Computed values

| Formula | System | Functional | Remark | QCC C_Q for In-115 [MHz] |
|---|---|---|---|---|
| amorphous InGaZnO4 (cooled at 270 K/ps) | In atom (bonded to 6 O at 2.15 to 2.35 Å), defect-free, quenched sample 5 | HSE06 on r²SCAN geometries | such values missed their lab check, which had only other elements; a learned potential made the glass | -168 |